compound, space group, theory, frequency of the lowest-lying optical mode [cm⁻¹], highest zone-centre vibrational frequency including the LO shift [cm⁻¹], total bandwidth of hyperbolic dispersion [cm⁻¹]
Li2MgSe2, "P-3m1, trigonal", r2SCAN+rVV10, 104, 400, 158